Computed values

formula & symmetry & case & method & remark & substitution energy [eV] \\
\hline
La4 Po1 Te3 & Pm-3m & Sn replacing Po, 1 out of 4 & PET-MAD-S 1.6 (machine-learned potential) & - & 0.33 \\
BaCu6As2 & P4/mmm & P substituting for As, 1 in 8 & vdW-DF2 & doubtful: it includes the strain energy of another functional's geometry & -0.20 \\
Ga2 Ni1 O4 & Imma & N replacing O (next to 3 Ga and 1 Ni), 1 out of 16 & WC & not the ground state; doubtful: it includes the strain energy of another functional's geometry & 2.94 \\
Ca3 O1 Si1 & Imma & C replacing O, 1 out of 6 & PBEsol & - & 8.18 \\
Si & Ia-3 & Cd substitutional, 1 out of 64 & PET-OMat-S (machine-learned potential) & - & 1.28 \\
ScIn & P4/mmm & Hf substituting for Sc, 1 in 16 & vdW-DF-cx & doubtful: it includes the strain energy of another functional's geometry & 0.75 \\
Cu2 V3 & I4/mmm & Pd replacing Cu, 1 out of 10 & r2SCAN+rVV10 & - & -0.67 \\
Ge5 S3 Sn1 Te3 & P1 & Ga replacing Ge (site 3 of 5), 1 out of 10 & PET-OMat-S (machine-learned potential) & - & -0.28 \\
S1 Se1 Te2 W2 & P3m1 & As replacing S, 1 out of 4 & MACE-MPA-0+D3(BJ) (machine-learned potential) & - & 1.41 \\
Ag1 Mg6 Rh1 & C2/m & Au replacing Mg (13-fold site), 1 out of 24 & LDA & doubtful: it includes the strain energy of another functional's geometry & -0.37 \\
orthorhombic Ba2SiO4 & Pnma & Y substituting for Ba (7-fold site), 1 in 8 & MACE-MPA-0+D3(BJ) (machine-learned potential) & - & -0.40 \\
Nb2 Ru1 Ta2 & I4/mmm & Hf replacing Ta, 1 out of 10 & PBEsol & - & -0.22 \\
Sc4Rh7Ge6 & Im-3m & Ga substituting for Ge, 1 in 12 & r2SCAN & - & 0.28 \\
orthorhombic CaGeO3 perovskite & - & P replacing O (4-fold site), 1 out of 24 & r2SCAN & - & 7.92 \\
Cd1 Hg1 Se1 Te1 & P-4m2 & I replacing Te (next to 4 Hg), 1 out of 8 & PET-OMat-S (machine-learned potential) & - & -0.22 \\
SrPd3Si & C2/m & Pt substituting for Pd (12-fold site), 1 in 18 & r2SCAN+SOC & doubtful: it includes the strain energy of another functional's geometry & -0.29 \\